formula & case & functional & remark & result \\
\hline
gas-phase reaction AlCl2(O2CH) → AlHCl2 + CO2 & - & r²SCAN-D4//PBE0-D3(BJ) & not checked against measurements; the saddle lies below the separated products & enthalpy of activation at 298 K (one step) 172.0 kJ/mol \\
EtCp adsorbed on Si-terminated NiSi2(111) & - & r²SCAN+rVV10//rev-vdW-DF2 & the same calculation in rev-vdW-DF2 missed its lab check & E_form using CH₄ gas and H₂ gas as references 6.98 eV \\
gas-phase dissociative ionization e⁻ + SiMe3(O2CH) → SiMe2(O2CH)⁺ + CH3 + 2 e⁻ & - & r²SCAN-D4//ωB97X-D3(BJ) & not checked against measurements & 0 K thermochemical limit for the reaction 9.46 eV \\
amorphous HfO2 on amorphous SiO2 (model 2) & O atom (bonded to 1 Si at 1.65 Å and 2 Hf at 2.20 to 2.22 Å; 0.4 Å into the amorphous SiO2 from the interface) in a stack & HSE06 & one small model of the interface & net charge on O from ground-state IAO population analysis -0.87 e \\
amorphous SiO2 with 4.1 OH per nm² & band of the O-H stretch of OH bonded to Si (2 modes per cell), 1.5 nm² cell & HSE06-D3(BJ) & such values missed their lab check in r2SCAN+rVV10; one small patch, and a learned potential made the glass & intensity-weighted mean harmonic frequency 3901 cm-1 \\
gas-phase reaction InH2(NEtMe) → InH2 + NEtMe & - & a collision-limit estimate on r²SCAN-D4//PBE0-D3(BJ) & not checked against measurements & log10(k∞,max/s⁻¹) at 200 °C -7.7; log10(k∞,max/s⁻¹) at 300 °C -3.1; log10(k∞,max/s⁻¹) at 400 °C 0.1 \\
clean (100)-oriented tungsten surface & one impact of a neutral 8 eV He atom, incident along the normal, on a line that passes 1.16 Å from W at the top and 1.63 Å from W at the top, slab at 0 K, at the moment of the greatest force on the projectile & r²SCAN+rVV10 on r²SCAN geometries & not checked against measurements; one trajectory, not a mean & potential energy referenced to the undisturbed surface and a distant projectile 6.87 eV \\
AlN & carbon incorporated on the aluminum sublattice (C_Al), charge +1, C3v symmetry, atom: the defect's C, with 4 N as neighbours & r2SCAN & - & highest single-atom vibrational wavenumber with all other atoms frozen 726 cm-1; second-highest vibrational wavenumber from the single-atom partial Hessian (all other atoms frozen) 703 cm-1; single-atom vibrational frequency in the softest direction with all other atoms frozen 702 cm-1 \\
interstitial H in amorphous InGaZnO₄ (cooling rate of 3 × 10¹² K/s) & -1 charge state, Zn–OH–In hydroxyl, d(Zn–O) = 1.99 Å, d(In–O) = 2.32 Å, d(H···O) = 2.29 Å to the next O & r2SCAN & a learned potential made the glass; this method's wavenumbers just missed their lab check & O-H stretching vibration wavenumber without anharmonic correction 3786 cm-1; O–H distance 0.962 angstrom; q_Bader(H) 0.56 e \\
2H-WS₂ & tin incorporated on the tungsten sublattice (Sn_W), chemical potentials referenced to the elemental phases & rev-vdW-DF2 with HSE06 band edges & not checked against measurements & defect formation energy E^f for a mid-gap Fermi level 4.84 eV; stable charge state q at midgap EF -1 e \\
gaseous ZrF4(PH3) & - & PBE0-D3(BJ) & - & electric dipole moment 4.13 D; E(HOMO) -9.17 eV; theoretical E_gap (HOMO-LUMO) 8.18 eV; zero-point vibrational energy 90.3 kJ/mol; standard molar entropy at 298 K 410 J/(mol K); harmonic wavenumber of the strongest infrared band 657 cm-1 \\
bare (111)-oriented iridium surface & surface Ir atom (bonded to 9 Ir, and to Zr of the adsorbate; 0.1 Å above the adsorbate-free surface's top heavy atom) beside reacted ZrCp(NMe2)3 (split into C9H17N2Zr (on Ir) and C2H6N (on Ir)), surface coverage 0.98 nm⁻² & r²SCAN ΔSCF on r²SCAN+rVV10 geometries & its lab check passed, but had no case like this; other products may be lower & Ir 4f7/2 binding energy (referenced to the Fermi level, calibrated to one measured line) 60.36 eV; Ir 4f7/2 core-level shift with respect to the substrate line -0.44 eV; Ir 4f7/2 XPS shift due to initial-state effects, measured from the substrate's own peak -0.54 eV; final-state (screening) contribution to the Ir 4f7/2 binding energy shift from the substrate line 0.10 eV \\
gas-phase dissociative ionization e⁻ + Cu(nacnac)(CO) → Cu(CO) + nacnac⁺ (rearranged) + 2 e⁻ & nacnac: N,N'-dimethyl-2,4-pentanediiminato & ωB97M-V//ωB97X-D3(BJ) & not checked against measurements & 0 K thermochemical limit for the reaction 8.79 eV \\
vacancy-compensated Gd-doped Pca2₁ ZrO₂, Gd on 6.25% of cation sites and vacancies on 1.56% of O sites & (001)-oriented film, ε = +2% (biaxial), one Zr₃₀Gd₂O₆₃ special quasirandom structure, monodomain, x1 along the long cell axis, x3 along P referenced to fluorite & r2SCAN & not checked against measurements & e33 piezoelectric coefficient -1.75 C/m2; e31 piezoelectric coefficient -2.78 C/m2; e32 piezoelectric coefficient -1.99 C/m2; e15 piezoelectric coefficient -0.42 C/m2; e24 piezoelectric coefficient 0.65 C/m2 \\
gas-phase dissociative ionization e⁻ + Ni(dmap) → Ni⁺ + dmap + 2 e⁻ & dmap: 1-dimethylamino-2-propoxo & r²SCAN-D4//ωB97X-D3(BJ) & not checked against measurements; the double hybrid and the other functionals disagree & 0 K thermochemical limit for the reaction 11.83 eV \\
*OSiO → *SiO + *O over Ru(0001) & - & optB88-vdW//rev-vdW-DF2 & not checked against measurements & reaction energy at infinite separation of the adsorbed species -0.15 eV \\
Cu in place of one Ir atom 4.4 Å below the Al/Ir-terminated IrAl(110) surface & - & rev-vdW-DF2 & - & Δz of Cu from the topmost clean-surface atoms (positive outward) -4.39 angstrom; off-center displacement of Cu 0.04 angstrom; d_min(Cu–Al) 2.59 angstrom; d_min(Cu–Ir) 2.94 angstrom; Bader charge of the copper atom -0.56 e; largest host-lattice atomic displacement u_max 0.03 angstrom \\
tungsten substituted for aluminum at the (101)[010] symmetrical tilt grain boundary in theta-CuAl₂ & one impurity atom per 0.92 nm² & r2SCAN & not checked against measurements; a lower structure of the clean boundary exists & min E_seg vs. substitutional solute in bulk CuAl₂ (E_seg < 0: segregation favored) -0.19 eV \\
Gd-substituted m-phase HfO₂ (P21/c) with a Gd cation fraction of 12.5% and a compensating O-vacancy fraction of 3.12% & lattice-matched to the polar phase's (001) plane under 0% biaxial strain, own minimum-energy orientation, cation disorder from a single Hf₂₈Gd₄O₆₂ SQS & r2SCAN & not checked against measurements; 4f levels left out & theoretical band-gap energy (counting any defect levels) 4.30 eV \\
anatase TiO₂ & silver incorporated on the titanium sublattice (Ag_Ti) & r²SCAN with HSE06 band edges & - & zero-phonon line for hole capture in charge state -2 2.00 eV; reorganization energy for hole capture by the q = -2 defect 0.81 eV; average phonon energy for hole capture in charge state -2 46 meV; S (Huang–Rhys, lower bound) for h⁺ capture at q = -2 17.4; classical barrier for nonradiative hole capture in charge state -2 0.44 eV; full width at half maximum of the emission band at 300 K for hole capture at charge -2 0.54 eV \\
gaseous MoF5(NHtBu) & name: (tert-butylamido)pentafluoromolybdenum & ωB97M-V without VV10//ωB97X-D3(BJ) & - & μ 5.69 D \\
one Zn atom on a free-standing GaS monolayer missing one S atom from its upper face & - & rev-vdW-DF2 on r²SCAN+rVV10 geometries & not checked against measurements; a lower state that displaces an atom of the sheet isn't counted & activation energy for penetration of the sheet from its lowest-energy site 1.22 eV \\
dissociation of SiCl₂OCH(CH₂N(CH₃)₂)(CH₃)* into dmap* and SiCl₂* on Ni/Si-terminated NiSi(111) & dmap: 1-dimethylamino-2-propoxide & rev-vdW-DF2 & not checked against measurements & reaction energy at infinite separation of the adsorbed species -0.27 eV \\
gaseous MoCl2(CO)2 & name: dicarbonyldichloromolybdenum & PBE0-D3(BJ)//ωB97X-D3(BJ) & the singlet is spin-contaminated, so the true gap is probably about twice this & relative electronic energy of the singlet (triplet = 0) 0.21 eV \\